Calculated properties

Crystal & System & Method & Remark & Soft-mode frequency along the a axis [cm^-1] & Frequency of the b-polarised soft phonon [cm^-1] & Soft-mode wavenumber along c [cm^-1] & Soft-mode share of the a-axis lattice permittivity & Soft-mode share of the b-axis lattice permittivity & Soft-mode fraction of the ionic dielectric constant along c \\
\hline
perovskite SrTiO3 with 1 Ca for Sr in 8 formula units & stress-free, space group P1, pseudocubic axes a ≤ b ≤ c & r²SCAN+rVV10 & this method missed its lab check; functionals disagree on whether it's polar; the cell is polar, so this may be a frozen ferroelectric's response; omits the quantum motion that keeps real SrTiO3 non-polar & 57 & 57 & 43 & 0.18 & 0.16 & 0.32 \\
rock-salt MgO with 1 Ba for Mg in 16 formula units & stress-free, space group Im-3m, pseudocubic axes a ≤ b ≤ c & r²SCAN+rVV10 & this method missed its lab check & 96 & 96 & 96 & 0.45 & 0.45 & 0.45 \\
perovskite-structured SrZrO3 & (001) film at -3% biaxial strain, space group P21/m, pseudocubic axes a ≤ b & DFT (LDA) & the same calculation in r2SCAN+rVV10 missed its lab check; r2SCAN+rVV10 missed a lab check of how strain shifts anatase's soft mode & 137 & 85 & 95 & 0.19 & 0.13 & 0.20 \\
rutile (110) TiO2/HfO2 SL & 2 and 2 cation planes in turn, stress-free, space group P-1, the ideal rutile cell's axes a ≤ b & r²SCAN+rVV10 & this method missed its lab check; undoped rutile TiO2 comes out much too soft & 197 & 175 & 79 & 0.43 & 0.14 & 0.24 \\
Ruddlesden-Popper Sr2TiO4 with 2 Al for Ti and 1 O vacancy in 4 formula units & lowest arrangement found, stress-free, space group Cmmm, the ideal Ruddlesden-Popper cell's axes a ≤ b & DFT (LDA) & the same calculation in r2SCAN+rVV10 missed its lab check & 146 & 146 & 245 & 0.57 & 0.62 & 0.51 \\
perovskite-structured BaTiO3 & (110) film at -2% biaxial strain, space group Amm2, pseudocubic axes a ≤ b & r²SCAN+rVV10 & this method missed its lab check; the cell is polar, so this may be a frozen ferroelectric's response; r2SCAN+rVV10 missed a lab check of how strain shifts anatase's soft mode & 199 & 199 & 96 & 0.11 & 0.11 & 0.99 \\
TiO2 in the rutile structure with Ga on 2 of the Ti sites and 1 O site left vacant in 8 formula units & lowest arrangement found, stress-free, space group Cm, the ideal rutile cell's axes a ≤ b & DFT (LDA) & the same calculation in r2SCAN+rVV10 missed its lab check; functionals disagree on whether it's polar; the cell is polar, so this may be a frozen ferroelectric's response; undoped rutile TiO2 comes out much too soft & 42 & 42 & 143 & 0.40 & 0.40 & 0.14 \\
TiO2 in the rutile structure with Ga on 2 of the Ti sites and 1 O site left vacant in 24 formula units & lowest arrangement found, stress-free, space group Amm2, the ideal rutile cell's axes a ≤ b & r²SCAN+rVV10 & this method missed its lab check; undoped rutile TiO2 comes out much too soft & 60 & 60 & 64 & 0.12 & 0.12 & 0.15 \\
perovskite-structured CaHfO3 & (001) film at -3% biaxial strain, space group P21/m, pseudocubic axes a ≤ b & DFT (LDA) & the same calculation in r2SCAN+rVV10 missed its lab check; r2SCAN+rVV10 missed a lab check of how strain shifts anatase's soft mode & 206 & 72 & 107 & 0.14 & 0.29 & 0.27 \\
a (110) superlattice of rock-salt MgO and CaO & 2 and 2 cation planes in turn, stress-free, space group Pmmn, pseudocubic axes a ≤ b & DFT-PBEsol & the same calculation in r2SCAN+rVV10 missed its lab check & 260 & 260 & 125 & 0.34 & 0.34 & 0.92 \\
rutile TiO2 supercell (8 formula units) with 2 Ge substituting for Ti & one quasi-random cell, stress-free, space group Imm2, the ideal rutile cell's axes a ≤ b & DFT (LDA) & the same calculation in r2SCAN+rVV10 missed its lab check; functionals disagree on whether it's polar; undoped rutile TiO2 comes out much too soft & 22 & 22 & 252 & 0.15 & 0.15 & 0.93 \\
rutile (001) TiO2/HfO2 SL & 2 and 1 cation planes in turn, stress-free, space group P21/c, the ideal rutile cell's axes a ≤ b & r²SCAN+rVV10 & this method missed its lab check; the rutile cell can't hold a distortion that may lower it; functionals give different space groups; undoped rutile TiO2 comes out much too soft & 155 & 149 & 189 & 0.78 & 0.80 & 0.68 \\
(Al, Sb) co-doped rutile TiO2 with 2 Al and 2 Sb on Ti sites in 8 formula units & lowest arrangement found, stress-free, space group Cmmm, the ideal rutile cell's axes a ≤ b & r²SCAN+rVV10 & this method missed its lab check; undoped rutile TiO2 comes out much too soft & 208 & 208 & 137 & 0.15 & 0.15 & 0.70 \\
rutile TiO2 with 1 Hf for Ti in 8 formula units & (001) film at 0% biaxial strain, space group C2/m, the ideal rutile cell's axes a ≤ b & DFT-PBEsol & the same calculation in r2SCAN+rVV10 missed its lab check; r2SCAN+rVV10 missed a lab check of how strain shifts anatase's soft mode; undoped rutile TiO2 comes out much too soft & 43 & 43 & 68 & 0.20 & 0.20 & 0.63 \\
anatase TiO2 with 1 Sr for Ti and 2 interstitial H in 16 formula units & lowest arrangement found, stress-free, space group C2, the ideal anatase cell's axes a ≤ b & r²SCAN+rVV10 & this method missed its lab check & 254 & 254 & 325 & 0.10 & 0.10 & 0.16 \\
Ba-substituted perovskite SrTiO3 (4 Ba on Sr sites per 8 formula units) & one quasi-random cell, (110) film at +2% biaxial strain, space group Cc, pseudocubic axes a ≤ b & DFT-PBEsol & the same calculation in r2SCAN+rVV10 missed its lab check; for one orientation of the dopants; the cell is polar, so this may be a frozen ferroelectric's response; r2SCAN+rVV10 missed a lab check of how strain shifts anatase's soft mode; omits the quantum motion that keeps real SrTiO3 non-polar & 127 & 127 & 80 & 0.14 & 0.14 & 0.14 \\
(Ca, Ta) co-doped rutile TiO2 with 1 Ca and 2 Ta on Ti sites in 8 formula units & lowest arrangement found, stress-free, space group Cm, the ideal rutile cell's axes a ≤ b & r²SCAN+rVV10 & this method missed its lab check; the cell is polar, so this may be a frozen ferroelectric's response; undoped rutile TiO2 comes out much too soft & 56 & 56 & 93 & 0.27 & 0.27 & 0.25 \\
NaCl-type MgO with 4 Be substituted for Mg per 16 formula units & one quasi-random cell, (111) film at +1% biaxial strain, space group P1, pseudocubic axes a ≤ b ≤ c & r²SCAN+rVV10 & this method missed its lab check; for one orientation of the dopants; r2SCAN+rVV10 missed a lab check of how strain shifts anatase's soft mode & 396 & 416 & 442 & 0.10 & 0.07 & 0.12 \\
rutile TiO2 supercell (8 formula units) with 1 Hf substituting for Ti & (101) film clamped to the lattice of SnO2, space group P1, the ideal rutile cell's axes & DFT (LDA) & the same calculation in r2SCAN+rVV10 missed its lab check; for one orientation of the dopants; the cell is polar, so this may be a frozen ferroelectric's response; r2SCAN+rVV10 missed a lab check of how strain shifts anatase's soft mode; undoped rutile TiO2 comes out much too soft & 57 & 60 & 57 & 0.26 & 0.13 & 0.11 \\
perovskite-structured NaTaO3 & (001) film at +1% biaxial strain, space group P21/m, pseudocubic axes a ≤ b & DFT-PBEsol & the same calculation in r2SCAN+rVV10 missed its lab check; r2SCAN+rVV10 missed a lab check of how strain shifts anatase's soft mode; the soft mode is very sensitive to the pseudopotentials & 51 & 29 & 29 & 0.15 & 0.98 & 0.19 \\
perovskite SrTiO3 & (110) film clamped to the lattice of SrRuO3, space group Cc, pseudocubic axes a ≤ b & DFT (LDA) & the same calculation in r2SCAN+rVV10 missed its lab check; functionals disagree on how polar it is; the cell is polar, so this may be a frozen ferroelectric's response; r2SCAN+rVV10 missed a lab check of how strain shifts anatase's soft mode; omits the quantum motion that keeps real SrTiO3 non-polar & 35 & 35 & 35 & 0.12 & 0.12 & 0.25 \\
rutile-type TiO2 & (110) film strained 50% of the way to the lattice of RuO2, space group Cmm2, the ideal rutile cell's axes a ≤ b & DFT-PBEsol & the same calculation in r2SCAN+rVV10 missed its lab check; functionals disagree on how polar it is; the cell is polar, so this may be a frozen ferroelectric's response; r2SCAN+rVV10 missed a lab check of how strain shifts anatase's soft mode; undoped rutile TiO2 comes out much too soft & 113 & 113 & 125 & 0.63 & 0.63 & 0.21 \\
rutile (110) TiO2/SiO2 SL & 2 and 2 cation planes in turn, stress-free, space group Pma2, the ideal rutile cell's axes a ≤ b & DFT-PBEsol & the same calculation in r2SCAN+rVV10 missed its lab check; functionals disagree on whether it's polar; the cell is polar, so this may be a frozen ferroelectric's response; undoped rutile TiO2 comes out much too soft & 192 & 192 & 85 & 0.31 & 0.31 & 0.67 \\
rutile TiO2 with 1 Si for Ti in 8 formula units & (101) film clamped to the lattice of MoO2, space group P1, the ideal rutile cell's axes & r²SCAN+rVV10 & this method missed its lab check; the cell is polar, so this may be a frozen ferroelectric's response; r2SCAN+rVV10 missed a lab check of how strain shifts anatase's soft mode; undoped rutile TiO2 comes out much too soft & 89 & 51 & 111 & 0.17 & 0.29 & 0.14 \\
anatase-phase TiO2 with 2 Sc substituted for Ti and 2 Li inserted interstitially in a cell of 8 formula units & lowest arrangement found, stress-free, space group P-1, the ideal anatase cell's axes a ≤ b & DFT-PBEsol & the same calculation in r2SCAN+rVV10 missed its lab check; functionals give different space groups & 80 & 116 & 148 & 0.14 & 0.61 & 0.13 \\
perovskite-type SrHfO3 in which lanthanum replaces 1 of the strontium atoms and nitrogen replaces 1 of the oxygen atoms in 8 formula units & lowest arrangement found, stress-free, space group Pm, pseudocubic axes a ≤ b ≤ c & DFT-PBEsol & the same calculation in r2SCAN+rVV10 missed its lab check; the cell is polar, so this may be a frozen ferroelectric's response & 134 & 209 & 125 & 0.11 & 0.17 & 0.21 \\
perovskite SrTiO3 with 1 Ba for Sr in 4 formula units & (001) film at -3% biaxial strain, space group Cmm2, pseudocubic axes a ≤ b & DFT-PBEsol & the same calculation in r2SCAN+rVV10 missed its lab check; for one orientation of the dopants; the cell is polar, so this may be a frozen ferroelectric's response; r2SCAN+rVV10 missed a lab check of how strain shifts anatase's soft mode; omits the quantum motion that keeps real SrTiO3 non-polar & 165 & 74 & 86 & 0.12 & 0.30 & 0.38 \\
TiO2 in the rutile structure with Al on 2 of the Ti sites and 1 O site left vacant in 12 formula units & lowest arrangement found, stress-free, space group Pm, the ideal rutile cell's axes a ≤ b & r²SCAN+rVV10 & this method missed its lab check; the cell is polar, so this may be a frozen ferroelectric's response; undoped rutile TiO2 comes out much too soft & 97 & 97 & 74 & 0.22 & 0.22 & 0.37 \\
layered Ruddlesden-Popper perovskite Sr3Ti2O7 & (001) film at -0.5% biaxial strain, space group I4/mmm, the ideal Ruddlesden-Popper cell's axes a ≤ b & DFT (LDA) & the same calculation in r2SCAN+rVV10 missed its lab check; r2SCAN+rVV10 missed a lab check of how strain shifts anatase's soft mode & 138 & 138 & 199 & 0.33 & 0.33 & 0.34 \\
a (110) superlattice of rock-salt SrO and BaO & 2 and 1 cation planes in turn, stress-free, space group Immm, pseudocubic axes a ≤ b & r²SCAN+rVV10 & this method missed its lab check & 77 & 77 & 149 & 0.22 & 0.22 & 0.88 \\
layered Ruddlesden-Popper perovskite Sr3Zr2O7 & (001) film at -2% biaxial strain, space group Cmc21, the ideal Ruddlesden-Popper cell's axes a ≤ b & r²SCAN+rVV10 & this method missed its lab check; r2SCAN+rVV10 missed a lab check of how strain shifts anatase's soft mode & 86 & 86 & 198 & 0.13 & 0.13 & 0.17 \\
perovskite-structured SrHfO3 & (111) film at 0% biaxial strain, space group Pnma, pseudocubic axes a ≤ b ≤ c & DFT (LDA) & the same calculation in r2SCAN+rVV10 missed its lab check; r2SCAN+rVV10 missed a lab check of how strain shifts anatase's soft mode & 128 & 190 & 190 & 0.25 & 0.20 & 0.20 \\